Simulation summary

## B3-type AlN with cation-site occupancies of 8.33% Li and 16.7% Si, fully relaxed, single Al36Si8Li4N48 SQS
r²SCAN+rVV10 results
Al effective coordination number: 3.9
average bond length of Al: 1.880 Å
Li effective coordination number: 3.8
average bond length of Li: 1.996 Å
Si effective coordination number: 3.8
average bond length of Si: 1.763 Å

## Al-doped ferroelectric ZrO2 (Pca21, 6.25% cation substitution, 1.56% of O sites vacant for charge compensation) with dopants filling adjacent (001) cation planes one after another, variable-cell relaxation to zero stress, Zr30Al2O63 supercell
r²SCAN+rVV10 results
Al effective coordination number: 4.7
average bond length of Al: 1.878 Å
Zr effective coordination number: 6.6
average bond length of Zr: 2.140 Å
O effective coordination number: 3.2
average bond length of O: 2.118 Å

## planar-constrained hexagonal h-AlN with 8.33% of the cations replaced by Sr and 8.33% by Zr, fully relaxed, single Al40Sr4Zr4N48 SQS
r²SCAN+rVV10 results
Al effective coordination number: 4.2
average bond length of Al: 1.952 Å
Sr effective coordination number: 4.9
average bond length of Sr: 2.350 Å
Zr effective coordination number: 4.8
average bond length of Zr: 2.117 Å

## B3-type AlN with cation-site occupancies of 4.17% Mg and 4.17% Ge, fully relaxed, single Al44Mg2Ge2N48 SQS
r²SCAN+rVV10 results
Al effective coordination number: 4.0
average bond length of Al: 1.890 Å
Ge effective coordination number: 4.0
average bond length of Ge: 1.876 Å
Mg effective coordination number: 4.0
average bond length of Mg: 2.025 Å